Computed values

Crystal & Symmetry & Functional & Result \\
\hline
MgCuAl & Imma & r²SCAN & CIELAB lightness L* 88; CIELAB a* 0.00; b* (CIELAB color) 0.00; C*_ab 0.00 \\
LaPtZn4 & Pmma, No. 51 & r²SCAN & calculated band gap including spin-orbit coupling 0.00 eV \\
ordered Ta1.5Nb1.5Sb & Pmm2, No. 25 & r²SCAN & mean atomic volume 18.4 Å³/atom \\
calcium sulphite & Ama2, No. 40 & r²SCAN shifted to the HSE06 gap & photon energy at which the direct absorption coefficient reaches 1 μm⁻¹ 6.36 eV; calculated absorption onset relative to the band gap 0.05 eV; photon energy at which the direct absorption coefficient reaches 10 μm⁻¹ 6.65 eV; optical absorption coefficient for vertical transitions at a wavelength of 589 nm 0.00 per μm; limiting efficiency of a 0.5-micrometre-thick solar cell based on the direct absorption spectrum 0.0 % \\